Q: What does LDA give for MgZn3S3Se (space group P3m1)?
A: The formation energy per atom is -0.98 eV per atom.

Task: estimate the r2SCAN+rVV10 result for HfMoS2Te2 (space group P-6m2).
Answer: formation energy per atom -0.98 eV per atom

Q: What does PBEsol give for ScGe2SbSeS4 (space group Cm, no. 8)?
A: The formation energy per atom is -0.70 eV per atom.

Task: estimate the HSE06 result for hafnium sulfide (HfS2) (space group Pbcn, no. 60).
Answer: formation energy per atom -1.61 eV per atom